A sheet of NbW2S5Se was studied in DFT (PBEsol), where its density of states within about 0.2 eV of the Fermi level equals 0.377 states/eV per atom.
Within DFT (PBE), Pt6PbSb in No. 123 (-0.75% uniaxial strain parallel to [110]) (remark: doubtful) is found to have a density of states within about 0.2 eV of the Fermi level of 0.522 states/eV per atom.
rock-salt ScN in Fm-3m was studied in DFT (PBEsol), where its density of states within about 0.2 eV of the Fermi level equals 0.029 states/eV per atom, its shear modulus (Hill average) equals 167.7 GPa, its Young's modulus (Hill average) equals 399.0 GPa, its elastic constant C11 equals 431.1 GPa, its elastic constant C12 equals 106.1 GPa and its elastic constant C44 equals 171.2 GPa.
Within DFT (PBEsol), Ti2SiGe3 in C2 (-1% uniaxial strain along [001]) is found to have a density of states within about 0.2 eV of the Fermi level of 0.360 states/eV per atom.
dicobalt silicide (Co2Si) in No. 194 (at a pressure of 16 GPa) was studied in rev-vdW-DF2, where its density of states within about 0.2 eV of the Fermi level equals 0.776 states/eV per atom.
Within DFT (PBE), ZrCoH2 in No. 65 is found to have a density of states within about 0.2 eV of the Fermi level of 0.487 states/eV per atom.
Within r2SCAN meta-GGA, Mn3Co3Sn2 in No. 38 is found to have a density of states within about 0.2 eV of the Fermi level of 0.550 states/eV per atom, a spin polarisation near the Fermi level of -33.54 % and a largest spin moment on one atom of 3.660 μB.
Within DFT (PBEsol), CuCoNi2 in No. 187 is found to have a density of states within about 0.2 eV of the Fermi level of 1.159 states/eV per atom, a mean Fermi velocity of 2.844 10⁵ m/s, a spin polarisation near the Fermi level of -70.18 %, a largest spin moment on one atom of 1.687 μB, a Drude plasma energy (mean over directions) of 6.267 eV and a Drude plasma energy (in the basal plane) of 6.385 eV.